Simulation summary

| Formula | Space group | System | Method | Electron effective mass m* [m_0] |
|---|---|---|---|---|
| orthorhombic magnesium silicon nitride | Pna2_1, No. 33 | - | DFT-PBE | 0.35 |
| Al2Zr2O7 | C2/m, No. 12 | under 4 GPa pressure | DFT-r2SCAN | 1.29 |